Computed values

Crystal	System	Functional	Remark	Quadrupole coupling C_Q of ¹⁷O [MHz]
amorphous InGaZnO4 of low density (5.53 g/cm³)	O atom (bonded to 3 In and 1 Ga; 3.31 Å from the defect) at an O vacancy holding one H (charge -1; as H on metal; the missing O was bonded to 3 In and 1 Ga; nearest metals Ga at 1.9 Å, In at 2.6 Å, In at 2.7 Å, In at 3.1 Å and Ga at 3.2 Å)	HSE06 on r2SCAN geometries	such values missed their lab check; a learned potential made the glass; metals trap two of the electrons, and in HSE06 such forms are almost never as stable as charge +1; includes a lasting rearrangement of the glass	-2.22